A surface Al atom (bonded to 5 O; 1.2 Å below the adsorbate-free surface's top heavy atom) beside reacted SiI4 (split into I3Si (on Al and O) and I (on Al)) on clean (0001) face of Al2O3 in the alpha phase (surface concentration Γ = 0.73 nm⁻²) was studied in r2SCAN ΔSCF on r2SCAN+rVV10 geometries (remark: its lab check passed, but had no case like this; other products may be lower), where its Al 2p3/2 binding energy shift relative to the substrate peak equals -0.18 eV, its Al 2p3/2 core-level shift excluding final-state screening, relative to the same line of the substrate equals -0.25 eV and its Al 2p3/2 XPS shift due to final-state effects, measured from the substrate's own peak equals 0.07 eV.
A surface Al atom (bonded to 6 Ni and 4 Al, and to Cl of the adsorbate; 0.1 Å above the adsorbate-free surface's top heavy atom; one of 2 alike) beside reacted SiCl4 (split into Cl3Si (on Al and Ni) and Cl (on Al and Ni)) on pristine NiAl(110) (surface concentration Γ = 1.08 nm⁻²) was studied in PBEsol ΔSCF on r2SCAN+rVV10 geometries (remark: its lab check passed, but had no case like this; other products may be lower), where its Al 2p3/2 binding energy shift relative to the substrate peak equals 0.39 eV.
A surface Al atom (bonded to 6 Ru and 4 Al, and to Cl of the adsorbate; level with the adsorbate-free surface's top heavy atom) beside adsorbed atomic Cl on pristine RuAl(110) (surface concentration Γ = 1.00 nm⁻²) was studied in RPBE ΔSCF on r2SCAN+rVV10 geometries (remark: its lab check passed, but had no case like this), where its Al 2p3/2 binding energy shift relative to the substrate peak equals 0.64 eV.
A surface Al atom (bonded to F and 3 N; 1.7 Å below the adsorbate-free surface's top heavy atom) beside reacted AlMe2Cl (split into C2H6Al (on Al and F) and Cl (on Al)) on (0001) surface of AlN with three fluorine atoms for every four outermost aluminum atoms (surface concentration Γ = 1.00 nm⁻²) was studied in PBEsol ΔSCF on r2SCAN+rVV10 geometries (remark: its lab check passed, but had no case like this; the slab has an unscreened polarization field; the slab's own field lowers the top's lines by roughly 0.55 eV against the substrate's; other products may be lower), where its Al 2p3/2 binding energy shift relative to the substrate peak equals -0.33 eV.